Calculated properties

| Formula | Space group | Functional | Remark | Formation energy per atom [eV/atom] |
|---|---|---|---|---|
| VIr4Ge3 | I4/mmm | SCAN | - | -0.19 |
| Mg-Y-Pd compound MgYPd | P-62m | LDA | doubtful: it includes the strain energy of another functional's geometry | -0.67 |
| TaSiNi12Ga2 | I4/mmm | PBEsol | - | -0.40 |
| Mg-Ti-Cd-Ga compound MgTiCdGa | Pmmm | HSE06 | doubtful: it includes the strain energy of another functional's geometry | -0.16 |
| FeWCl7 | P1 | r2SCAN+D3(BJ) | - | -1.05 |
| TiCuB (titanium copper boride) | P-3m1 | RPA@r2SCAN | - | -0.43 |
| Cu3AsTe4 | I-42m | r2SCAN | - | -0.07 |
| C5H8Se3 | C2/c | SevenNet-l3i5+D3(BJ) (machine-learned potential) | - | 0.01 |
| Cr-Fe-Cu compound CrFe5Cu2 | I4/mmm | rVV10 | doubtful | 0.13 |
| U2Hf | P6/mmm | MS1 | - | 0.10 |
| AuAgC4P4 | P2/c | optPBE-vdW | doubtful: it includes the strain energy of another functional's geometry | 1.16 |
| Cs2SnBr4I2 | I4/mmm | BLYP | - | -1.32 |
| LaAlSe3 (lanthanum aluminum selenide) | R-3c | MACE-MPA-0+D3(BJ) (machine-learned potential) | - | -1.38 |
| Zn4Cd2Sc8MgLi | P2/m | MACE-MPA-0 (machine-learned potential) | - | -0.23 |
| Sc-Nb-Rh-In compound Sc3Nb3Rh4In6 | Amm2 | revTPSS | doubtful: it includes the strain energy of another functional's geometry | -0.44 |
| MgCu2F6 (magnesium copper fluoride) | P-31m | PBEsol | - | -2.06 |